DFT results

compound & case & method & remark & product-state energy with the free molecule plus empty glass as the zero of energy (negative = more stable) [eV] \\
\hline
hydrogenated amorphous silicon, with 10% H (modelled as H12Si108) & reaction Si-Si + H2O → Si-OH + H-Si of one molecule with one Si-Si bond, lowest found in a search over such bonds & rev-vdW-DF2 on r²SCAN+rVV10 geometries & the same calculation in r2SCAN+rVV10 missed its lab check on reaction energies; a learned potential made the glass; some cells of the glass have a lower form; includes a settling of the glass itself & -1.71 \\